DFT results

With DFT-r2SCAN, we obtain for Ag substituting for Ni at the Σ3 (112)[1-10] symmetric tilt grain boundary in NiAl with the CsCl structure (substituting on the most compressed Ni site, one solute atom per 0.80 nm²) (remark: not checked against measurements) a segregation energy from substitutional solution in the NiAl bulk (negative when the solute is bound) of 0.13 eV.